{"formula": "Ge-Ge bond cleavage in GeH(GeH3)F-GeH3 (a cluster model of germanium) by OH⁻ in aqueous solution", "case": "3 further explicit waters, etchant at 1 mol/L, associative path", "xc": "ωB97M-V/SMD//B3LYP-D4", "remark": "this method missed its lab check", "electronic energy of the reactant complex relative to the isolated reactants [kJ/mol]": -37.5, "electronic energy of the first intermediate (adduct) relative to the separated reactants [kJ/mol]": -75.4, "electronic energy ΔE of intermediate 2 (after bond scission, with a new group bound to the centre) referenced to the free reactants [kJ/mol]": -10.4, "TS3 electronic energy (H transfer, vs. free reactants) [kJ/mol]": 28.5, "electronic energy of the post-reaction complex with respect to the separated reactants [kJ/mol]": -76.5}
{"formula": "the aqueous oxidation of the Ge-Ge bond of GeH3-GeH3 (a cluster model of germanium) by H2O2", "case": "3 further explicit waters, etchant at 1 mol/L, one-step oxidation", "xc": "ωB97M-V/SMD//B3LYP-D4", "remark": "this method missed its lab check", "electronic energy of the reactant complex relative to the isolated reactants [kJ/mol]": -19.0, "electronic energy of the post-reaction complex with respect to the separated reactants [kJ/mol]": -383.0}
{"formula": "aqueous cleavage of the B-N bond of B(NH2)(OH)-NHB(NH2)2 (a cluster model of boron nitride) by acid hydrolysis with H3O⁺", "case": "3 further explicit waters, etchant at 1 mol/L, associative path", "xc": "ωB97M-V/SMD//B3LYP-D4", "remark": "this method missed its lab check", "electronic energy of the reactant complex relative to the isolated reactants [kJ/mol]": -83.8, "ΔE‡_el (separated reactants → TS1, B-O bond formation) [kJ/mol]": -61.9, "electronic energy of the first intermediate (adduct) relative to the separated reactants [kJ/mol]": -85.2, "electronic energy of TS2 (2 H transfers) relative to the separated reactants [kJ/mol]": -64.7, "E_elec rel. to isolated reactants (2nd intermediate, adduct) [kJ/mol]": -116.8, "ΔE‡ of TS3 for 3 H transfers, measured from the separated reactants [kJ/mol]": -63.2}
{"formula": "the aqueous cleavage of the Ge-O bond of GeH3-OH by HF with H3O⁺", "case": "3 further explicit waters, etchant at 1 mol/L, its parts already together, associative path", "xc": "ωB97M-V/SMD//B3LYP-D4", "remark": "this method missed its lab check", "electronic energy of the reactant complex relative to the isolated reactants [kJ/mol]": -45.2, "electronic energy of the first saddle point (Ge–F bond making with H transfer) relative to the separated-reactant asymptote [kJ/mol]": -37.8, "electronic energy of the adduct intermediate relative to the separated reactants [kJ/mol]": -53.3, "relative electronic energy of TS2 (Ge-O scission, separated reactants as zero) [kJ/mol]": -48.4, "electronic energy of the post-reaction complex with respect to the separated reactants [kJ/mol]": -57.0}
{"formula": "Nb–O bond cleavage in NbO(OH)2-ONbO(OH)2 (a cluster model of Nb2O5) by HF in aqueous solution", "case": "3 further explicit waters, etchant at 1 mol/L, a path on which the metal first binds the new group", "xc": "ωB97M-V/SMD//B3LYP-D4", "remark": "this method missed its lab check; includes the metal's uptake of water; the metal may hold too few waters; forms with a further bridge, which can be much lower, were left out", "electronic energy of the reactant complex relative to the isolated reactants [kJ/mol]": -62.2, "TS1 electronic energy relative to infinitely separated reactants (Nb-F bond forming, 2 H transfers) [kJ/mol]": -41.6, "electronic energy of the uncleaved intermediate with a new non-water group attached to the metal, relative to the sum of the isolated reactant energies [kJ/mol]": -122.0, "electronic energy of the post-reaction complex with respect to the separated reactants [kJ/mol]": -93.7}
{"formula": "In–O scission reaction between HF and a water-solvated indium silicate cluster (In(OH)2(H2O)-OSi(OH)3)", "case": "3 further explicit waters, etchant at 1 mol/L, a path on which the metal first binds the new group", "xc": "ωB97M-V/SMD//B3LYP-D4", "remark": "this method missed its lab check; includes the metal's uptake of water; the metal may hold too few waters; forms with a further bridge, which can be much lower, were left out", "electronic energy of the reactant complex relative to the isolated reactants [kJ/mol]": -116.5, "ΔE‡_el (separated reactants → TS1, In-F bond formation) [kJ/mol]": -101.4, "electronic energy ΔE of intermediate 1 (bond unbroken, new ligand other than H₂O on the metal centre) with respect to the free reactants [kJ/mol]": -130.8, "electronic energy of TS2 (2 H transfers) relative to the separated reactants [kJ/mol]": -87.9, "electronic energy of the second intermediate (bond intact, new non-water ligand on the metal) relative to separated reactants [kJ/mol]": -108.7, "ΔE(TS3, In–O cleavage) relative to isolated reactants [kJ/mol]": -96.3}
{"formula": "the aqueous cleavage of the Si-N bond of Si(NH2)3-NHSi(CH3)3 (a cluster model of SiCN) by OH⁻", "case": "3 further explicit waters, etchant at 1 mol/L, associative path", "xc": "ωB97M-V/SMD//B3LYP-D4", "remark": "this method missed its lab check", "electronic energy of the reactant complex relative to the isolated reactants [kJ/mol]": -43.4, "ΔE‡_el (separated reactants → TS1, Si-O bond formation) [kJ/mol]": -6.1, "electronic energy of the first intermediate (adduct) relative to the separated reactants [kJ/mol]": -35.7, "electronic energy of TS2 (H transfer) relative to the separated reactants [kJ/mol]": -11.9, "E_elec rel. to isolated reactants (2nd intermediate, adduct) [kJ/mol]": -30.0, "ΔE(TS3, Si–N cleavage) relative to isolated reactants [kJ/mol]": -27.8}
{"formula": "Ga–O scission by HCl(aq) in a cluster model of In, Ga, Zn or Sn oxide such as IGZO or ITO (Ga(OH)2(H2O)–OIn(OH)2(H2O))", "case": "3 further explicit waters, etchant at 1 mol/L, its parts already together, a path on which the metal first binds the new group", "xc": "ωB97M-V/SMD//B3LYP-D4", "remark": "this method missed its lab check; includes the metal's uptake of water; the metal may hold too few waters; forms with a further bridge, which can be much lower, were left out", "electronic energy of the reactant complex relative to the isolated reactants [kJ/mol]": -163.6, "electronic energy of the uncleaved intermediate with a new non-water group attached to the metal, relative to the sum of the isolated reactant energies [kJ/mol]": -144.3, "relative electronic energy of TS2 (Ga-O scission, separated reactants as zero) [kJ/mol]": -127.2, "electronic energy of the post-reaction complex with respect to the separated reactants [kJ/mol]": -126.4}
{"formula": "aqueous cleavage of the Si-H bond of Si(SiH3)(NH2)(OH)-H (a cluster model of silicon with nitrogen) by HF2⁻", "case": "3 further explicit waters, etchant at 1 mol/L, associative path", "xc": "ωB97M-V/SMD//B3LYP-D4", "remark": "this method missed its lab check", "electronic energy of the reactant complex relative to the isolated reactants [kJ/mol]": -44.7, "ΔE‡_el (separated reactants → TS1, Si-F bond formation) [kJ/mol]": -35.2, "electronic energy of the first intermediate (adduct) relative to the separated reactants [kJ/mol]": -96.5, "electronic energy of the second transition state relative to the separated reactants (Si-O forms and H transfer) [kJ/mol]": -24.4, "E_elec rel. to isolated reactants (2nd intermediate, adduct) [kJ/mol]": -57.2, "electronic energy of the third transition state relative to the separated reactants (Si-H breaks and H transfer) [kJ/mol]": -14.9}
{"formula": "aqueous cleavage of the Si-O bond of Si(CH=CH2)(OH)2-OSiH3 (a cluster model of a low-k film or a silane's monolayer) by HF with H3O⁺", "case": "3 further explicit waters, etchant at 1 mol/L, its parts already together, associative path", "xc": "ωB97M-V/SMD//B3LYP-D4", "remark": "this method missed its lab check", "electronic energy of the reactant complex relative to the isolated reactants [kJ/mol]": -42.4, "electronic energy of the first saddle point (Si–F bond making with H transfer) relative to the separated-reactant asymptote [kJ/mol]": -15.8, "electronic energy of the first intermediate (adduct) relative to the separated reactants [kJ/mol]": -21.0, "electronic energy of TS2 (H transfer) relative to the separated reactants [kJ/mol]": -18.3, "E_elec rel. to isolated reactants (2nd intermediate, adduct) [kJ/mol]": -42.5, "ΔE(TS3, Si–O cleavage) relative to isolated reactants [kJ/mol]": -37.1}
{"formula": "aqueous oxidation of the Si-Si bond of SiH2(SiH3)-SiH3 (a cluster model of silicon) by H2O2 with F⁻", "case": "3 further explicit waters, etchant at 1 mol/L, its parts already together, multistep oxidation", "xc": "ωB97M-V/SMD//B3LYP-D4", "remark": "this method missed its lab check", "electronic energy of the reactant complex relative to the isolated reactants [kJ/mol]": -21.0, "TS1 electronic energy relative to infinitely separated reactants (Si-O bond forming, 2 H transfers) [kJ/mol]": 32.5, "electronic energy of the intermediate relative to the separated reactants (with the bond whole) [kJ/mol]": 24.2, "electronic energy of the second transition state relative to the separated reactants (Si-O forms, Si-Si breaks, O-O breaks and 4 H transfers) [kJ/mol]": 65.2, "electronic energy of the post-reaction complex with respect to the separated reactants [kJ/mol]": -528.6}
{"formula": "HF-assisted Si-O hydrolysis step in aqueous etching of SiO2 (modeled by the SiF3-OSi(OH)3 cluster)", "case": "3 further explicit waters, etchant at 1 mol/L, associative path", "xc": "ωB97M-V/SMD//B3LYP-D4", "remark": "this method missed its lab check", "electronic energy of the reactant complex relative to the isolated reactants [kJ/mol]": -45.6, "electronic energy of the first saddle point (Si–O bond making with H transfer) relative to the separated-reactant asymptote [kJ/mol]": -46.9, "electronic energy of the first intermediate (adduct) relative to the separated reactants [kJ/mol]": -59.8, "electronic energy of TS2 (2 H transfers) relative to the separated reactants [kJ/mol]": -45.0, "E_elec rel. to isolated reactants (2nd intermediate, adduct) [kJ/mol]": -60.4, "TS3 electronic energy (H transfer, vs. free reactants) [kJ/mol]": -36.2}
{"formula": "Si–O bond cleavage in Si(OH)3-OAs(OH)2 (a cluster model of As-doped oxide) by OH⁻ in aqueous solution", "case": "3 further explicit waters, etchant at 1 mol/L, associative path", "xc": "ωB97M-V/SMD//B3LYP-D4", "remark": "this method missed its lab check", "electronic energy of the reactant complex relative to the isolated reactants [kJ/mol]": -97.6, "electronic energy of the first saddle point (Si–O bond making with H transfer) relative to the separated-reactant asymptote [kJ/mol]": -56.8, "electronic energy of the adduct intermediate relative to the separated reactants [kJ/mol]": -81.2, "relative electronic energy of TS2 (Si-O scission, separated reactants as zero) [kJ/mol]": -66.6, "electronic energy of the post-reaction complex with respect to the separated reactants [kJ/mol]": -96.8}
{"formula": "the aqueous cleavage of the Ti-O bond of Ti(OH)3-OTi(OH)3 (a cluster model of TiO2) by H3PO4", "case": "3 further explicit waters, etchant at 1 mol/L, a path on which the metal first binds the new group", "xc": "ωB97M-V/SMD//B3LYP-D4", "remark": "this method missed its lab check; includes the metal's uptake of water; the metal may hold too few waters; forms with a further bridge, which can be much lower, were left out", "electronic energy of the reactant complex relative to the isolated reactants [kJ/mol]": -74.9, "ΔE‡_el (separated reactants → TS1, Ti-O bond formation) [kJ/mol]": -64.4, "electronic energy ΔE of intermediate 1 (bond unbroken, new ligand other than H₂O on the metal centre) with respect to the free reactants [kJ/mol]": -113.0, "TS2 electronic energy referenced to the free reactants (Ti-O bond-forming step) [kJ/mol]": -105.3, "electronic energy of the second intermediate (bond intact, new non-water ligand on the metal) relative to separated reactants [kJ/mol]": -130.8, "TS3 electronic energy (H transfer, vs. free reactants) [kJ/mol]": -69.4}
{"formula": "hydrolysis of the Si–O bond in the SiO2 cluster model Si(OH)2F-OSiH3 by H2O in aqueous solution", "case": "3 further explicit waters, in pure water, associative path", "xc": "ωB97M-V/SMD//B3LYP-D4", "remark": "this method missed its lab check", "electronic energy of the reactant complex relative to the isolated reactants [kJ/mol]": -45.5, "ΔE‡_el (separated reactants → TS1, Si-O bond formation) [kJ/mol]": -22.6, "electronic energy of the first intermediate (adduct) relative to the separated reactants [kJ/mol]": -27.6, "electronic energy of TS2 (H transfer) relative to the separated reactants [kJ/mol]": -12.5, "E_elec rel. to isolated reactants (2nd intermediate, adduct) [kJ/mol]": -14.5, "TS3 electronic energy (H transfer, vs. free reactants) [kJ/mol]": -4.3}
{"formula": "aqueous cleavage of the Si-Cl bond of Si(OSiH3)2(OH)-Cl (a cluster model of SiO2 with leftover Cl) by HF", "case": "3 further explicit waters, etchant at 1 mol/L, associative path", "xc": "ωB97M-V/SMD//B3LYP-D4", "remark": "this method missed its lab check", "electronic energy of the reactant complex relative to the isolated reactants [kJ/mol]": -35.7, "TS1 electronic energy relative to infinitely separated reactants (Si-F bond forming, 2 H transfers) [kJ/mol]": -17.5, "electronic energy of the adduct intermediate relative to the separated reactants [kJ/mol]": -47.4, "relative electronic energy of TS2 (Si-Cl scission, separated reactants as zero) [kJ/mol]": -49.4, "electronic energy of the post-reaction complex with respect to the separated reactants [kJ/mol]": -91.0}
{"formula": "oxidative attack of aqueous H2O2, together with NH3, on the Ge–Si bond of the SiGe model cluster GeH2(SiH3)-SiH3", "case": "3 further explicit waters, etchant at 1 mol/L, its parts already together, multistep oxidation", "xc": "ωB97M-V/SMD//B3LYP-D4", "remark": "this method missed its lab check", "electronic energy of the reactant complex relative to the isolated reactants [kJ/mol]": -25.3, "ΔE‡_el (separated reactants → TS1, Si-O bond formation) [kJ/mol]": -3.1, "electronic energy of the first intermediate relative to the separated reactants (with the bond whole) [kJ/mol]": -15.6, "relative electronic energy of TS2 (Ge-Si scission, separated reactants as zero) [kJ/mol]": 15.2, "electronic energy of the second intermediate relative to the separated reactants (with the bond broken and nothing in its place) [kJ/mol]": -7.8, "electronic energy of the post-reaction complex with respect to the separated reactants [kJ/mol]": -453.3}
{"formula": "oxidation of GeHF2–SiH3 (SiGe model cluster) at the Ge–Si bond by CH3COOOH(aq)", "case": "3 further explicit waters, etchant at 1 mol/L, multistep oxidation", "xc": "ωB97M-V/SMD//B3LYP-D4", "remark": "this method missed its lab check", "electronic energy of the reactant complex relative to the isolated reactants [kJ/mol]": -32.4, "electronic energy of the first saddle point (Si–O bond making with H transfer) relative to the separated-reactant asymptote [kJ/mol]": 10.4, "electronic energy of the intermediate relative to the separated reactants (with the bond whole) [kJ/mol]": 8.3, "electronic energy of the second transition state relative to the separated reactants (2 Ge-O bonds form, Ge-Si breaks, O-O breaks and 2 H transfers) [kJ/mol]": 21.4, "electronic energy of the post-reaction complex with respect to the separated reactants [kJ/mol]": -502.5}
{"formula": "aqueous cleavage of the Si-C bond of Si(OH)3-CH2Cl (a cluster model of a low-k film, as made or after a plasma) by acid hydrolysis with H3O⁺", "case": "3 further explicit waters, etchant at 1 mol/L, direct path with no adduct", "xc": "ωB97M-V/SMD//B3LYP-D4", "remark": "this method missed its lab check; probably too high, as the hydronium must stay beside the bond", "electronic energy of the reactant complex relative to the isolated reactants [kJ/mol]": -39.8, "electronic energy of the transition state relative to the separated reactants (Si-O forms, Si-C breaks and 2 H transfers) [kJ/mol]": 131.1, "electronic energy of the post-reaction complex with respect to the separated reactants [kJ/mol]": -123.3}
{"formula": "the aqueous cleavage of the Si-O bond of Si(CH3)3-OSi(OH)3 (a cluster model of a silylated oxide or low-k film) by water (helped by F⁻)", "case": "3 further explicit waters, etchant at 1 mol/L, direct path with no adduct", "xc": "ωB97M-V/SMD//B3LYP-D4", "remark": "this method missed its lab check", "electronic energy of the reactant complex relative to the isolated reactants [kJ/mol]": -63.8, "electronic energy of the transition state relative to the separated reactants (Si-O forms, Si-O breaks and H transfer) [kJ/mol]": 44.0, "electronic energy of the post-reaction complex with respect to the separated reactants [kJ/mol]": -53.7}
{"formula": "the aqueous cleavage of the Si-Si bond of Si(SiH3)(OH)2-SiH3 (a cluster model of silicon) by water (helped by ethylenediamine)", "case": "3 further explicit waters, etchant at 1 mol/L, associative path", "xc": "ωB97M-V/SMD//B3LYP-D4", "remark": "this method missed its lab check", "electronic energy of the reactant complex relative to the isolated reactants [kJ/mol]": -60.5, "TS1 electronic energy relative to infinitely separated reactants (Si-O bond forming, 2 H transfers) [kJ/mol]": -17.3, "electronic energy of the first intermediate (adduct) relative to the separated reactants [kJ/mol]": -42.9, "electronic energy change from the separated reactants to the second transition state, in which the Si–Si bond is cleaved [kJ/mol]": -37.6, "electronic energy ΔE of intermediate 2 (after bond scission, with a new group bound to the centre) referenced to the free reactants [kJ/mol]": -56.7, "TS3 electronic energy (H transfer, vs. free reactants) [kJ/mol]": -51.9}
{"formula": "aqueous cleavage of the Si-O bond of Si(C3H7)(OH)2-OSiH3 (a cluster model of a low-k film or a silane's monolayer) by acid hydrolysis with H3O⁺", "case": "3 further explicit waters, etchant at 1 mol/L, associative path", "xc": "ωB97M-V/SMD//B3LYP-D4", "remark": "this method missed its lab check; probably too high, as the hydronium must stay beside the bond", "electronic energy of the reactant complex relative to the isolated reactants [kJ/mol]": -41.1, "TS1 electronic energy relative to infinitely separated reactants (Si-O bond forming, 2 H transfers) [kJ/mol]": 18.4, "electronic energy of the adduct intermediate relative to the separated reactants [kJ/mol]": 17.1, "electronic energy ΔEel of the second TS (H transfer with rupture of the Si–O bond) referenced to the infinitely separated reactants [kJ/mol]": 24.6, "electronic energy of the post-reaction complex with respect to the separated reactants [kJ/mol]": -20.7}
{"formula": "H3PO4-induced Si–Si bond scission in the silicon model cluster SiH2(SiH3)–SiH3 in the aqueous phase", "case": "3 further explicit waters, etchant at 1 mol/L, direct path with no adduct", "xc": "ωB97M-V/SMD//B3LYP-D4", "remark": "this method missed its lab check", "electronic energy of the reactant complex relative to the isolated reactants [kJ/mol]": -29.1, "electronic energy of the transition state relative to the separated reactants (Si-O forms, Si-Si breaks and 2 H transfers) [kJ/mol]": 80.9, "electronic energy of the post-reaction complex with respect to the separated reactants [kJ/mol]": -92.8}
{"formula": "water-induced Si–O bond scission of Si(OCH2CH3)3-OCH2CH3 in aqueous medium", "case": "3 further explicit waters, in pure water, associative path", "xc": "ωB97M-V/SMD//B3LYP-D4", "remark": "this method missed its lab check", "electronic energy of the reactant complex relative to the isolated reactants [kJ/mol]": -42.3, "TS1 electronic energy relative to infinitely separated reactants (Si-O bond forming, 3 H transfers) [kJ/mol]": 42.7, "electronic energy of the first intermediate (adduct) relative to the separated reactants [kJ/mol]": -7.7, "electronic energy of TS2 (2 H transfers) relative to the separated reactants [kJ/mol]": 38.1, "E_elec rel. to isolated reactants (2nd intermediate, adduct) [kJ/mol]": 32.3, "electronic energy of the third transition state relative to the separated reactants (Si-O breaks and 2 H transfers) [kJ/mol]": 39.0}
{"formula": "the aqueous cleavage of the Si-N bond of Si(NH2)3-N(CH3)SiH3 (a cluster model of SiCN) by OH⁻", "case": "3 further explicit waters, etchant at 1 mol/L, associative path", "xc": "ωB97M-V/SMD//B3LYP-D4", "remark": "this method missed its lab check", "electronic energy of the reactant complex relative to the isolated reactants [kJ/mol]": -37.1, "ΔE‡_el (separated reactants → TS1, Si-O bond formation) [kJ/mol]": -5.6, "electronic energy of the first intermediate (adduct) relative to the separated reactants [kJ/mol]": -43.2, "electronic energy of TS2 (H transfer) relative to the separated reactants [kJ/mol]": -32.1, "E_elec rel. to isolated reactants (2nd intermediate, adduct) [kJ/mol]": -60.9, "TS3 electronic energy (H transfer, vs. free reactants) [kJ/mol]": -18.7}
{"formula": "the aqueous cleavage of the Y-O bond of Y(OH)F(H2O)-OY(OH)2(H2O) (a cluster model of Y2O3) by HF", "case": "3 further explicit waters, etchant at 1 mol/L, a path on which the metal first binds the new group", "xc": "ωB97M-V/SMD//B3LYP-D4", "remark": "this method missed its lab check; includes the metal's uptake of water; the metal may hold too few waters; forms with a further bridge, which can be much lower, were left out", "electronic energy of the reactant complex relative to the isolated reactants [kJ/mol]": -187.1, "ΔE‡_el (separated reactants → TS1, Y-F bond formation) [kJ/mol]": -150.8, "electronic energy ΔE of intermediate 1 (bond unbroken, new ligand other than H₂O on the metal centre) with respect to the free reactants [kJ/mol]": -207.4, "electronic energy of TS2 (2 H transfers) relative to the separated reactants [kJ/mol]": -153.9, "electronic energy of the second intermediate (bond intact, new non-water ligand on the metal) relative to separated reactants [kJ/mol]": -163.4, "ΔE(TS3, Y–O cleavage) relative to isolated reactants [kJ/mol]": -158.3}
{"formula": "aqueous cleavage of the Si-F bond of Si(SiH3)3-F (a cluster model of silicon after a halogen's etch) by water (helped by NH4⁺)", "case": "3 further explicit waters, etchant at 1 mol/L, direct path with no adduct", "xc": "ωB97M-V/SMD//B3LYP-D4", "remark": "this method missed its lab check", "electronic energy of the reactant complex relative to the isolated reactants [kJ/mol]": -36.6, "electronic energy of the transition state relative to the separated reactants (Si-O forms, Si-F breaks and 4 H transfers) [kJ/mol]": 18.2, "electronic energy of the post-reaction complex with respect to the separated reactants [kJ/mol]": -14.8}
{"formula": "splitting of the SiF-Si bond by HF2⁻ at a (111)-type corner atom of a water-solvated ten-atom silicon cage with dangling bonds saturated by hydrogen", "case": "3 further explicit waters, etchant at 1 mol/L, associative path", "xc": "ωB97M-V/SMD//B3LYP-D4", "remark": "this method missed its lab check", "electronic energy of the reactant complex relative to the isolated reactants [kJ/mol]": -22.4, "ΔE‡_el (separated reactants → TS1, Si-F bond formation) [kJ/mol]": -15.0, "electronic energy of the first intermediate (adduct) relative to the separated reactants [kJ/mol]": -31.3, "electronic energy ΔE of intermediate 2 (after bond scission, with a new group bound to the centre) referenced to the free reactants [kJ/mol]": 6.0, "ΔE‡ of TS3 for 2 H transfers, measured from the separated reactants [kJ/mol]": 34.4, "electronic energy of the post-reaction complex with respect to the separated reactants [kJ/mol]": -146.2}
{"formula": "Si-O bond breaking by H3PO4(aq) in a cluster model of HSQ (SiH2(OSiH3)-OSiH3)", "case": "3 further explicit waters, etchant at 1 mol/L, associative path", "xc": "ωB97M-V/SMD//B3LYP-D4", "remark": "this method missed its lab check", "electronic energy of the reactant complex relative to the isolated reactants [kJ/mol]": -36.6, "ΔE‡_el (separated reactants → TS1, Si-O bond formation) [kJ/mol]": -4.2, "electronic energy of the first intermediate (adduct) relative to the separated reactants [kJ/mol]": -5.8, "electronic energy of TS2 (H transfer) relative to the separated reactants [kJ/mol]": 0.6, "E_elec rel. to isolated reactants (2nd intermediate, adduct) [kJ/mol]": -7.7, "ΔE(TS3, Si–O cleavage) relative to isolated reactants [kJ/mol]": -2.2}
{"formula": "cleavage of the Si-N bond in Si(NH2)3-NHSiH3 (Si3N4 cluster model) by aqueous HF in the presence of HCl", "case": "3 further explicit waters, etchant at 1 mol/L, its parts already together, associative path", "xc": "ωB97M-V/SMD//B3LYP-D4", "remark": "this method missed its lab check", "electronic energy of the reactant complex relative to the isolated reactants [kJ/mol]": -114.2, "ΔE‡_el (separated reactants → TS1, Si-F bond formation) [kJ/mol]": -101.5, "electronic energy of the first intermediate (adduct) relative to the separated reactants [kJ/mol]": -204.5, "TS2 electronic energy referenced to the free reactants (Si-O bond-forming step) [kJ/mol]": -155.9, "E_elec rel. to isolated reactants (2nd intermediate, adduct) [kJ/mol]": -167.9, "ΔE‡ of TS3 for 2 H transfers, measured from the separated reactants [kJ/mol]": -152.8}
{"formula": "Si–Ge oxidation by HO2⁻(aq) in SiGe modeled as the SiHF2-GeH3 cluster", "case": "3 further explicit waters, etchant at 1 mol/L, multistep oxidation", "xc": "ωB97M-V/SMD//B3LYP-D4", "remark": "this method missed its lab check", "electronic energy of the reactant complex relative to the isolated reactants [kJ/mol]": -32.0, "electronic energy of the adduct intermediate relative to the separated reactants [kJ/mol]": -113.3, "electronic energy of the second transition state relative to the separated reactants (Ge-O forms, Si-Ge breaks, O-O breaks and H transfer) [kJ/mol]": -70.6, "electronic energy of the post-reaction complex with respect to the separated reactants [kJ/mol]": -592.3}
{"formula": "the aqueous cleavage of the Si-O bond of Si(OSiH3)2F-OSiH3 (a cluster model of SiO2) by water (helped by H2PO4⁻)", "case": "3 further explicit waters, etchant at 1 mol/L, associative path", "xc": "ωB97M-V/SMD//B3LYP-D4", "remark": "this method missed its lab check", "electronic energy of the reactant complex relative to the isolated reactants [kJ/mol]": -38.7, "ΔE‡_el (separated reactants → TS1, Si-O bond formation) [kJ/mol]": -17.5, "electronic energy of the first intermediate (adduct) relative to the separated reactants [kJ/mol]": -32.9, "electronic energy of TS2 (H transfer) relative to the separated reactants [kJ/mol]": -25.4, "E_elec rel. to isolated reactants (2nd intermediate, adduct) [kJ/mol]": -32.3, "TS3 electronic energy (H transfer, vs. free reactants) [kJ/mol]": -17.3}